Simulation summary

formula; system; method; remark; anharmonicity-corrected wavenumber (Morse model) [cm^-1]
amorphous SiO₂ slab bearing 4.1 OH per square nanometer of surface; band of the O-H stretch of weakly hydrogen-bonded OH bonded to Si (one mode per cell) at the reacting site before the step O-H* + (O)2Hf(C5H5)(NMe2)* → (O)3Hf(C5H5)* + HNMe2 (earlier: HfCp(NMe2)3 binds at O-H and loses NMe2 as HNMe2, then the grafted group loses NMe2 as HNMe2 to another O-H), lateral cell size 1.5 nm²; r²SCAN+rVV10; "such values missed their lab check in r2SCAN+rVV10; one small patch, and a learned potential made the glass; rough for a hydrogen-bonded group"; 3570